DFT results

[HSE06] Ag2CdGeTe2Se2 in C2, -0.75% biaxial strain in the (100) plane: calculated band gap = 0.74 eV
[TPSSh] chalcostibite CuSbS2, +3.6% uniaxial strain along [100]: calculated band gap = 1.45 eV; vs experiment: CuSbS2 (Pnma): band gap 1.5 eV (direct, p-type)